First-principles data

At the PBE level, BaO6PbZr2 (Pmm2, orthorhombic) shows a distance from barium to the furthest atom in its first coordination sphere of 3.160 Å. At the PBE level, BaSrCoNiO5 (Pmmm) shows a distance from barium to the furthest atom in its first coordination sphere of 2.795 Å.